Simulation summary

1. overlayer of NH2 on the Si-terminated hexagonal MoSi2(10-11) surface, supercell area of 1.07 nm²: r2SCAN+rVV10//rev-vdW-DF2 (remark: not checked against measurements) ΔE_f per adsorbate at 0.9 nm^-2 vs. NH3(g) and H2(g), mean -1.40 eV, ΔE_f per adsorbate at 3.7 nm^-2 vs. NH3(g) and H2(g), mean -1.12 eV
2. an adlayer of atomic Si on Si-terminated IrSi(011) (axes b < a < c), 1.57 nm² cell: r2SCAN+rVV10//rev-vdW-DF2 (remark: not checked against measurements; lies above a mixture of thinner and denser layers in rev-vdW-DF2) ΔE_f per adsorbate at 5.1 nm^-2 vs. SiH4(g) and H2(g), mean -0.49 eV
3. layer of adsorbed CHC on aluminum-terminated RuAl (100), supercell area of 1.07 nm²: r2SCAN+rVV10//rev-vdW-DF2 (remark: not checked against measurements) ΔE_f per adsorbate at 0.9 nm^-2 vs. CH4(g) and H2(g), mean 3.90 eV, ΔE_f per adsorbate at 1.9 nm^-2 vs. CH4(g) and H2(g), mean 3.89 eV, ΔE_f per adsorbate at 3.7 nm^-2 vs. CH4(g) and H2(g), mean 3.87 eV, ΔE_f per adsorbate at 5.6 nm^-2 vs. CH4(g) and H2(g), mean 3.87 eV, ΔE_f per adsorbate at 7.4 nm^-2 vs. CH4(g) and H2(g), mean 3.89 eV, ΔE_f per adsorbate at 8.4 nm^-2 vs. CH4(g) and H2(g), mean 3.92 eV
4. adlayer of MoCp on Mo(110), supercell area of 1.75 nm²: r2SCAN+rVV10//rev-vdW-DF2 (remark: not checked against measurements; lies above a mixture of thinner and denser layers in rev-vdW-DF2) ΔE_f per adsorbate at 1.1 nm^-2 vs. Mo(s), CH4(g), H2(g), mean 5.03 eV, ΔE_f per adsorbate at 2.3 nm^-2 vs. Mo(s), CH4(g), H2(g), mean 5.07 eV
5. an adlayer of CH3O on Al/Ni-terminated NiAl(110), 0.94 nm² cell: optB88-vdW//rev-vdW-DF2 (remark: not checked against measurements) Ē_f per adsorbate (θ = 1.1 nm⁻², zero of energy: CH4(g), H2O(g), H2(g)) 0.08 eV, Ē_f per adsorbate (θ = 3.2 nm⁻², zero of energy: CH4(g), H2O(g), H2(g)) 0.03 eV, Ē_f per adsorbate (θ = 4.3 nm⁻², zero of energy: CH4(g), H2O(g), H2(g)) 0.00 eV, Ē_f per adsorbate (θ = 5.3 nm⁻², zero of energy: CH4(g), H2O(g), H2(g)) 0.04 eV, Ē_f per adsorbate (θ = 6.4 nm⁻², zero of energy: CH4(g), H2O(g), H2(g)) 0.05 eV, Ē_f per adsorbate (θ = 7.5 nm⁻², zero of energy: CH4(g), H2O(g), H2(g)) 0.08 eV
6. B/Ru(10-11) adlayer system with atomic B, supercell area of 0.93 nm²: rev-vdW-DF2 ΔE_f per adsorbate at 1.1 nm^-2 vs. BH3(g) and H2(g), mean -2.23 eV, ΔE_f per adsorbate at 4.3 nm^-2 vs. BH3(g) and H2(g), mean -2.04 eV, ΔE_f per adsorbate at 7.6 nm^-2 vs. BH3(g) and H2(g), mean -1.84 eV, ΔE_f per adsorbate at 11.9 nm^-2 vs. BH3(g) and H2(g), mean -1.61 eV, ΔE_f per adsorbate at 15.1 nm^-2 vs. BH3(g) and H2(g), mean -1.52 eV, ΔE_f per adsorbate at 17.3 nm^-2 vs. BH3(g) and H2(g), mean -1.49 eV
7. adlayer of CoCp on Co/Si-terminated CoSi2(110), supercell area of 1.21 nm²: r2SCAN+rVV10//rev-vdW-DF2 (remark: not checked against measurements; may be too high, as it was run without spin) ΔE_f per adsorbate at 0.8 nm^-2 vs. Co(s), CH4(g), H2(g), mean 4.83 eV, ΔE_f per adsorbate at 1.6 nm^-2 vs. Co(s), CH4(g), H2(g), mean 4.88 eV, ΔE_f per adsorbate at 2.5 nm^-2 vs. Co(s), CH4(g), H2(g), mean 5.18 eV, ΔE_f per adsorbate at 3.3 nm^-2 vs. Co(s), CH4(g), H2(g), mean 5.39 eV
8. adlayer of EtCp on Si-terminated NiSi2(111), supercell area of 1.15 nm²: rev-vdW-DF2 (remark: not checked against measurements) ΔE_f per adsorbate at 0.9 nm^-2 vs. CH4(g) and H2(g), mean 6.19 eV, ΔE_f per adsorbate at 1.7 nm^-2 vs. CH4(g) and H2(g), mean 6.23 eV, ΔE_f per adsorbate at 2.6 nm^-2 vs. CH4(g) and H2(g), mean 6.20 eV, ΔE_f per adsorbate at 3.5 nm^-2 vs. CH4(g) and H2(g), mean 6.37 eV, ΔE_f per adsorbate at 4.3 nm^-2 vs. CH4(g) and H2(g), mean 6.61 eV, ΔE_f per adsorbate at 5.2 nm^-2 vs. CH4(g) and H2(g), mean 7.00 eV